Calculated properties

compound; case; theory; remark; adsorption-induced work function change [eV]; highest harmonic wavenumber of the adsorbate [cm^-1]
atomic H adsorbate on the Al termination of Al3Ti(110) after preadsorption of C to an areal density of 11.4 atoms/nm²; 1.4 nm² cell; rev-vdW-DF2; "the surface itself rearranges; may include a further rebuilding of the surface"; -0.05; 1254